- β-Si<sub>3</sub>N<sub>4</sub>(0001) with surface densities of 6.0 nm⁻² for NH<sub>2</sub> and 6.0 nm⁻² for NH, band of the free N-H stretch of hydrogen-bonded NH2 bonded to Hf and Si (the higher in wavenumber of 2 such; one mode per cell) at the reacting site after the step N-HfCl(NH2)2* + NH3 → N-Hf(NH2)3* + HCl (earlier: HfCl4 binds at N-H and loses Cl as HCl, then NH3 replaces the grafted group's Cl with NH2, releasing HCl (twice)), 1.5 nm² cell: r2SCAN+rVV10 (remark: such values missed their lab check in r2SCAN+rVV10; the product may have lower forms; rough for a hydrogen-bonded group) Morse-corrected vibrational frequency 3397 cm⁻¹
- Sb-site-doped InSb (F-43m) with 9.0×10²⁰ Ge atoms per cm³ (6.25% of that sublattice), periodic array of neutral dopants, at the undoped r2SCAN+rVV10 lattice, no spin-orbit coupling: HSE06 on r2SCAN geometries (remark: not checked against measurements) p/N<sub>A</sub> 1, computed E<sub>C</sub> − E<sub>V</sub> of the undoped host 0.320 eV
- the reaction SiH2Cl2* → SiHCl2* + H* on Si-terminated tetragonal WSi2(112) precovered with 14.5 O per nm², 1.24 nm² cell: harmonic transition-state theory on RPBE//rev-vdW-DF2 (remark: the layer has a lower arrangement that the search missed; the barrier may be too high, as the path starts above the reactants' lowest state; the surface itself rearranges; the layer rearranges into a higher form than its reference, and a lower one may exist; may include a further rebuilding of the surface) log10(reaction probability per collision from the gas) at 300 °C, site blocking by the layer ignored -31.1
- dicobalt hexacarbonyl tert-butylacetylene adsorbed on chlorinated rutile TiO2(110), with 2.6 terminal Cl and 2.6 bridging Cl per nm², coverage 0.44 per nm², intact: ωB97M-V//r2SCAN+rVV10 (remark: not checked against measurements; depends on the slab's thickness) adsorption energy (negative if bound) -1.54 eV
- amorphous In-Ga-Zn oxide (In:Ga:Zn = 1:3:2), H atom (of a hydroxyl; nearest O at 1.003 and 1.63 Å; its O has Ga at 1.95 Å (which has 4 O), Zn at 2.00 Å (5 O), Zn at 2.22 Å (4 O)) at interstitial H (charge +1; as a hydroxyl; nearest metals Ga at 2.3 Å, Zn at 2.4 Å, Zn at 2.5 Å, Zn at 2.7 Å and Ga at 2.9 Å): HSE06 on r2SCAN geometries (remark: such values missed their lab check, which had only other elements; a learned potential made the glass; includes a lasting rearrangement of the glass) ²H quadrupolar coupling constant (C_Q) 0.189 MHz, quadrupolar asymmetry parameter η<sub>Q</sub> 0.05
- amorphous Ga<sub>2</sub>O<sub>3</sub>, Ga atom (neighbours O at 1.86, 1.91, 1.91 and 1.92 Å; nearest metal Ga at 2.82 Å; 1.78 Å from the defect) at an O vacancy with one H 2.9 Å away (charge 0; as H on metal; the missing O was bonded to 3 Ga; the metals nearest to the vacant site are Ga at 1.4 Å, Ga at 1.8 Å, Ga at 2.6 Å, Ga at 3.4 Å and Ga at 3.5 Å): LAK on r2SCAN geometries (remark: a learned potential made the glass; this form is never the stable one in HSE06) s contribution to the local spin moment in the PAW sphere 0.017 electrons, p-orbital spin population in the atom's PAW sphere 0.030 electrons, atomic d spin population ρ<sub>d</sub> within the PAW radius 0.019 electrons
- SiH<sub>4</sub>* → SiH<sub>3</sub>* + H* step on CoSi<sub>2</sub>(111) with Si termination and 3.4 EtCp per nm² preadsorbed, 1.49 nm² cell: RPBE//rev-vdW-DF2 (remark: the layer has a lower arrangement that the search missed; the barrier may be too high, as the path starts above the reactants' lowest state; DFT didn't follow the whole path; the reactant is unbound in this method, so this means little) activation energy from the adsorbed reactant 0.93 eV
- baddeleyite-type hafnium oxide, Rh<sub>Hf</sub>, charge -2, spin 1/2, about C1 symmetry, nucleus: Rh with 5 O at 2.02 to 2.20 Å, part of the defect and with the most spin: DD-PBE0 on HSE06 geometries (remark: transition-metal guests' couplings missed their lab check; the orbital term is left out, and may be large) isotropic ¹⁰³Rh hyperfine coupling a 39.9 MHz, anisotropic ¹⁰³Rh hyperfine constant b (A∥ = a + 2b) -24.5 MHz
- Si<sub>40</sub>C<sub>44</sub>H<sub>60</sub> model of a-SiC:H at 42 at% H, reaction Si-C + HCl → Si-Cl + H-C of one molecule with one Si-C bond, at one 1.89 Å bond picked for a low product, with the attacked Si bonded to 4 C, and the leaving C to 1 H and 3 Si at angles of 84°, 113° and 116° to the bond: r2SCAN+rVV10 (remark: not checked against measurements; the glass is a bond-switching model) encounter complex energy relative to the infinitely separated molecule and glass 0.05 eV
- second intermediate in the aqueous oxidation of the Si-Si bond of Si(SiH3)(OH)2-SiH3 (a cluster model of silicon) by H2O2, 2 further explicit waters, etchant at 1 mol/L, multistep oxidation; at this point: adduct: B3LYP-D4/C-PCM Si-Si bond distance (bond to the leaving group) 2.356 Å
- amorphous indium gallium zinc oxide with an atomic ratio of In:Ga:Zn = 2:1:3, O atom (bonded to 2 In and 2 Zn; 2.70 Å from the defect) at an O vacancy holding two H (charge 0; as two H on metals; the missing O was bonded to 4 In; nearest metals In at 2.2 Å, In at 2.3 Å, In at 2.4 Å, In at 2.8 Å and Zn at 3.0 Å): r2SCAN meta-GGA (remark: such values missed their lab check; a learned potential made the glass; the sign means little, as η is near 1) ¹⁷O C_Q -3.37 MHz, quadrupolar asymmetry parameter η<sub>Q</sub> 0.97
- molecular H<sub>2</sub> trapped interstitially in an amorphous In/Ga/Zn oxide, In:Ga:Zn = 5:1:3, mean over sites beside voids: HISS (remark: a learned potential made the glass; not checked against measurements) lowest single-hop migration barrier of H<sub>2</sub> in charge state 0 1.09 eV
- SiO<sub>2</sub> on a 4H-SiC(1-100) substrate, C atom (bonded to 3 Si at 1.78 to 1.80 Å; 3.3 Å from the defect's centre; 1.2 Å into the 4H-SiC from the interface) at interstitial C (charge 0; 1.1 Å into the amorphous SiO2 from the interface) in a stack: HSE06 ΔSCF (remark: atoms' shifts narrowly missed their lab check; one small model of the interface) C 1s core-level shift relative to the mean binding energy inside defect-free 4H-SiC -1.77 eV
- B1 magnesium oxide, Pt<sub>Mg</sub>, charge +1, spin 1/2, about D4h symmetry, nucleus: Pt with 6 O at 2.06 to 2.26 Å, part of the defect and with the most spin: PBEsol on HSE06 geometries (remark: transition-metal guests' couplings missed their lab check; the orbital term is left out, and may be large) b(¹⁹⁵Pt) (A<sub>∥</sub> = a<sub>iso</sub> + 2b) 249 MHz
- amorphous In-Ga oxide (In:Ga = 1:2), O atom (bonded to 1 In and 2 Ga; 3.87 Å from the defect) at interstitial H (charge +1; as a hydroxyl; nearest metals Ga at 2.5 Å, Ga at 2.6 Å, Ga at 2.8 Å, Ga at 2.9 Å and In at 3.1 Å): HSE06 on r2SCAN geometries (remark: such values missed their lab check; a learned potential made the glass; includes a lasting rearrangement of the glass) ¹⁷O C_Q 4.01 MHz
- CaF2 (Fm-3m), O on F's site next to O on F's site, in its lowest form at each charge: r2SCAN meta-GGA (remark: the supercell may bias an open shell's anisotropy; not checked against measurements) lowest (most negative or least positive) strain derivative of the formation energy among defect orientations, (001) biaxial tension, charge state +1, Fermi level at the valence band maximum -110 meV/%, (dE_f/dε_∥)_max over orientations, (001) biaxial strain, tension positive, q = +1, E<sub>F</sub> = E<sub>VBM</sub> -33 meV/%, dE_f/dε for uniaxial stress ∥ [110] (ε > 0 in tension, q = +1, E<sub>F</sub> = E<sub>VBM</sub>, min. over orientations) -54 meV/%, maximum strain derivative of the defect formation energy over orientations, uniaxial tension along [110], charge state +1, Fermi level at the VBM -5 meV/%